{"compound": "the 180° domain wall on (010) in polar orthorhombic (Pca21) Hf0.125Zr0.875O2", "system": "with the tetragonal pattern reversed and the polar layers in register, which is locally Pbca, one random arrangement of 168 sites", "method": "HSE06 on r2SCAN+rVV10 geometries", "remark": "not checked against measurements", "wall energy [mJ/m²]": -4}
{"compound": "(010)-oriented 180° domain boundary in polar orthorhombic Hf0.875Zr0.125O2, space group Pca2_1", "system": "tetragonal distortion pattern reversed across the wall, polar layers aligned, Pbca-like at the wall, single random configuration of 168 sites", "method": "HSE06 on r2SCAN+rVV10 geometries", "remark": "not checked against measurements", "wall energy [mJ/m²]": -19, "⟨E_b⟩ for one-step motion of a flat wall, oxygen staying in its cation tetrahedron [mJ/m²]": 571}
{"compound": "(010)-oriented 180° domain boundary in polar orthorhombic ZrO2, space group Pca2_1", "system": "locally Pbca wall with reversed tetragonal distortion and in-register polar layers, strained 0% along a and -3% along b", "method": "r²SCAN", "remark": "not checked against measurements", "wall energy [mJ/m²]": -51.4, "domain-wall migration barrier for a one-step shift of the whole wall, with O staying in its cation tetrahedron [mJ/m²]": 516.1, "polarization jump across the domain wall, O kept within its cation tetrahedron [μC/cm2]": 116.6}